- AgIn [Pm-3m]: DFT (LDA) volume 19.1 Å^3/atom